| Crystal | System | Method | Remark | Result |
|---|---|---|---|---|
| amorphous InGaZnO4 (cooled at 270 K/ps) | O atom (bonded to 1 In, 1 Ga and 1 Zn; 2.33 Å from the defect) at interstitial H (charge +1; as a hydroxyl; nearest metals Ga at 2.3 Å, Ga at 2.5 Å, In at 3.2 Å, Ga at 3.4 Å and In at 3.5 Å) | LAK on r²SCAN geometries | such values missed their lab check; a learned potential made the glass; includes a lasting rearrangement of the glass | ¹⁷O quadrupole coupling constant (C_Q) -3.65 MHz |
| amorphous HfO2 bearing 6.7 OH groups per square nanometer | C atom (bonded to O and 2 C) of intact adsorbed hexafluoroacetylacetone (enol), coverage 0.84 per nm² | HSE06 ΔSCF on r²SCAN+rVV10 geometries | its lab check passed, but had no case like this; one small patch, and a learned potential made the glass; at best metastable, as a reacted form is lower; a bond of the surface opens | binding energy Eb of the carbon 1s level with respect to the vacuum level of the surface without adsorbates (calibrated to one measured line) 292.05 eV |